## Ca2MnS3 (space group P-3m1)
r²SCAN results
remark: not the ground state
lowest ω_opt(Γ) (< 0 if imaginary): 94.44 cm^-1